Calculated properties

| crystal | case | theory | remark | E_seg, L8 → L1 (negative if favorable) [eV] | segregation energy from the eighth atomic layer to the second atomic layer (a fourfold site next to two anions) (negative if favourable) [eV] | segregation energy from the eighth atomic layer to the second atomic layer (a threefold site next to one anion) (negative if favourable) [eV] | segregation energy from layer 8 to layer 4, negative if favorable [eV] | segregation energy E(L6) − E(L8) [eV] |
|---|---|---|---|---|---|---|---|---|
| clean GaAs(001)-c(4×4)β, strained by −3.0% in its plane | neutral Sb atom on As's site, lateral cell area of 1.20 nm² | RPBE//r2SCAN+rVV10 | r2SCAN+rVV10 missed its lab check | -0.89 | -0.42 | -0.54 | -0.16 | 0.01 |